Calculated properties

* Ca5Cd4Sn (P4/mmm): r²SCAN formation energy from the elements -0.44 eV atom⁻¹
* EuNi2Sb2 (I4/mmm): SevenNet-l3i5 (machine-learned potential) formation energy from the elements -0.56 eV atom⁻¹